rhombohedral Mg₃La₄Sn in R3̄m by DFT (LDA) => density of states within about 0.2 eV of the Fermi level 1.055 states/eV per atom
InTaNi2 in P4/mmm by DFT (r2SCAN) => density of states within about 0.2 eV of the Fermi level 0.513 states/eV per atom, mean Fermi velocity 4.213 10⁵ m/s, shear modulus (Hill average) 53.79 GPa, Young's modulus (Hill average) 144.8 GPa, elastic constant C11 216.9 GPa, elastic constant C12 147.3 GPa